Simulation summary

1. V_O–H complex near the o-Hf0.5Zr0.5O2(100)/a-Al2O3 interface, 0.7 Å into the amorphous Al2O3 from interface 1: DFT (r2SCAN) (remark: one site in one model; not checked against measurements) binding energy (positive if bound) relative to interstitial H 5.4 Å into the amorphous Al2O3 (Fermi level at the CBM of orthorhombic Hf0.5Zr0.5O2) 1.03 eV